1. LaBi3Te6 (P21/m): r2SCAN+rVV10 shear elastic modulus 13.8 GPa, Young's modulus E 36.2 GPa, Poisson's ratio ν 0.32, calculated density 7.14 g/cm³, bulk modulus 32.1 GPa, universal anisotropy index A^U 1.2
2. Gd6UO12 (R-3): DFT-r2SCAN mean atomic volume 14.7 Å3/atom